First-principles data

We ran PBE on silver phosphate in No. 15 (biaxially strained by -1% in the (010) plane) and found that its conduction-band effective mass is 0.58 m0. We ran MACE-MPA-0 (machine-learned potential) on Y4PO4Cl in P2/m and found that its frequency of the lowest Γ-point optical mode (negative values denote imaginary frequencies) is 98.46 cm^-1.